Simulation summary

Task: estimate the HSE result for monoclinic Cs3Nd2BiSe6 (cesium neodymium bismuth selenide) [C2/m] (remark: 4f levels left out).
Answer: calculated minimum direct energy gap 3.22 eV